With LAK on r2SCAN geometries, we obtain for an O atom (neighbours Ga at 1.82 Å (which has 4 O), Zn at 1.95 Å (4 O), Zn at 1.97 Å (4 O); 5.86 Å from the defect) at an O vacancy (charge +1; the missing O was bonded to 2 Ga and 1 Zn; nearest metals Ga at 1.1 Å, Zn at 2.1 Å, Ga at 2.8 Å, Ga at 3.0 Å and Ga at 3.2 Å) in amorphous InGaZnO4 (remark: a learned potential made the glass; this form is never the stable one in HSE06) a net s spin on the atom (in its PAW sphere) of 0.006 electrons and a net p spin on the atom (in its PAW sphere) of 0.049 electrons.